Task: estimate the SevenNet-l3i5 (machine-learned potential) result for Hf3ZrC2 [Pm].
Answer: lowest optical phonon at the zone centre (negative if imaginary) 107.6 cm⁻¹

Task: estimate the vdW-DF result for tellurium(VI) fluoride [Im-3m] (at 6 GPa).
Answer: lowest optical phonon at the zone centre (negative if imaginary) -137.1 cm⁻¹

Q: What does PET-OMAD-S (machine-learned potential) give for HfTa [Pm-3m] (-0.75% biaxial strain in the (001) plane)?
A: The lowest optical phonon at the zone centre (negative if imaginary) is 139.6 cm⁻¹.

Q: What does r2SCAN+D3(BJ) give for C28H20N2O2S2 [P21/c] (at 1.5 GPa)?
A: The lowest optical phonon at the zone centre (negative if imaginary) is 38.40 cm⁻¹.